DFT results

Compound & Space group & Functional & Remark & Result \\
\hline
CsCl-type LaTl & Pm-3m & RPBE + Boltzmann transport with electron-phonon scattering & the same calculation in r2SCAN missed its lab check & phonon-limited resistivity at 295 K 50.4 μΩ cm; electron mean free path at 295 K, as ρλ over the phonon-limited resistivity 4.52 nm \\
tetragonal Hf$_2$Zn & I4/mmm & RPBE + Boltzmann transport with electron-phonon scattering & the same calculation in r2SCAN missed its lab check & phonon-limited resistivity at 295 K (along a) 28.2 μΩ cm; phonon-limited resistivity at 295 K (along c) 49.6 μΩ cm; phonon-limited resistivity at 295 K (from the conductivity's mean over directions) 33.0 μΩ cm; electron mean free path at 295 K, as ρλ over the phonon-limited resistivity 3.89 nm \\
cubic Laves phase Al$_2$La & - & r²SCAN + Boltzmann transport & this method missed its lab check; the mean free path is too short for Boltzmann transport to be reliable & phonon-limited resistivity at 295 K 51.3 μΩ cm; phonon-limited resistivity at 373 K 65.9 μΩ cm; phonon-limited resistivity at 673 K 114 μΩ cm \\
tetragonal Cu$_2$ScSi$_2$ & I4/mmm & RPBE + Boltzmann transport & the same calculation in r2SCAN missed its lab check & phonon-limited resistivity at 295 K (along a) 10.3 μΩ cm; phonon-limited resistivity at 295 K (along c) 11.9 μΩ cm; phonon-limited resistivity at 295 K (averaged over directions) 10.8 μΩ cm \\
cubic AgLi$_2$Sn & F$\bar{4}$3m & RPBE + Boltzmann transport with electron-phonon scattering & the same calculation in r2SCAN missed its lab check & phonon-limited resistivity at 295 K 10.8 μΩ cm; electron mean free path at 295 K, as ρλ over the phonon-limited resistivity 11.7 nm \\
CaPd2P2 & I4/mmm & r²SCAN + SOC + Boltzmann transport & the same calculation in r2SCAN missed its lab check & phonon-limited resistivity at 295 K (along a) 31.7 μΩ cm; phonon-limited resistivity at 295 K (along c) 11.8 μΩ cm; phonon-limited resistivity at 295 K (averaged over directions) 20.3 μΩ cm \\
hexagonal close-packed Pb & - & RPBE + Boltzmann transport & the phonons aren't converged; the lattice has imaginary phonons at 295 K in one or more functionals; the mean free path is too short for Boltzmann transport to be reliable & phonon-limited resistivity at 295 K (along a) 25.2 μΩ cm; phonon-limited resistivity at 295 K (along c) 22.2 μΩ cm; phonon-limited resistivity at 295 K (averaged over directions) 24.1 μΩ cm \\
Ag2ScAl & Fm-3m & RPBE + Boltzmann transport with electron-phonon scattering & the same calculation in r2SCAN missed its lab check & phonon-limited resistivity at 295 K 19.6 μΩ cm; electron mean free path at 295 K, as ρλ over the phonon-limited resistivity 7.28 nm \\
cubic Cu$_2$HfIn & Fm$\bar{3}$m & r²SCAN + Boltzmann transport & this method missed its lab check & phonon-limited resistivity at 295 K 12.8 μΩ cm; phonon-limited resistivity at 373 K 16.3 μΩ cm; phonon-limited resistivity at 673 K 29.5 μΩ cm \\
α-Ta2C & P-3m1 & RPBE + Boltzmann transport with electron-phonon scattering & the same calculation in r2SCAN missed its lab check & phonon-limited resistivity at 295 K (along a) 16.4 μΩ cm; phonon-limited resistivity at 295 K (along c) 13.0 μΩ cm; phonon-limited resistivity at 295 K (from the conductivity's mean over directions) 15.1 μΩ cm; electron mean free path at 295 K, as ρλ over the phonon-limited resistivity 15.3 nm \\
fluorite-type Al$_2$Pt & Fm$\bar{3}$m & PBEsol + Boltzmann transport & the same calculation in r2SCAN missed its lab check & phonon-limited resistivity at 295 K 6.58 μΩ cm; phonon-limited resistivity at 373 K 8.55 μΩ cm; phonon-limited resistivity at 673 K 15.9 μΩ cm \\
NiAs-type PtSb & P63/mmc & RPBE + Boltzmann transport with electron-phonon scattering & the same calculation in r2SCAN missed its lab check & phonon-limited resistivity at 295 K (along a) 17.2 μΩ cm; phonon-limited resistivity at 295 K (along c) 22.2 μΩ cm; phonon-limited resistivity at 295 K (from the conductivity's mean over directions) 18.6 μΩ cm; electron mean free path at 295 K, as ρλ over the phonon-limited resistivity 5.61 nm \\
orthorhombic RuSb & Pnma & RPBE + Boltzmann transport & the same calculation in r2SCAN missed its lab check; the mean free path is too short for Boltzmann transport to be reliable & phonon-limited resistivity at 295 K (along a) 118 μΩ cm; phonon-limited resistivity at 295 K (along b) 40.8 μΩ cm; phonon-limited resistivity at 295 K (along c) 83.7 μΩ cm; phonon-limited resistivity at 295 K (averaged over directions) 66.8 μΩ cm \\
L12 Rh$_3$Zr & Pm$\bar{3}$m & r²SCAN + Boltzmann transport & this method missed its lab check & phonon-limited resistivity at 295 K 11.7 μΩ cm; phonon-limited resistivity at 373 K 15.0 μΩ cm; phonon-limited resistivity at 673 K 27.0 μΩ cm \\
L12 Au$_3$Li & - & r²SCAN + Boltzmann transport with electron-phonon scattering & this method missed its lab check & phonon-limited resistivity at 295 K 8.02 μΩ cm; electron mean free path at 295 K, as ρλ over the phonon-limited resistivity 15.0 nm \\
rock salt AsSn & - & PBEsol + Boltzmann transport & the same calculation in r2SCAN missed its lab check; the phonons aren't converged & phonon-limited resistivity at 295 K 7.45 μΩ cm; phonon-limited resistivity at 373 K 9.54 μΩ cm; phonon-limited resistivity at 673 K 17.5 μΩ cm \\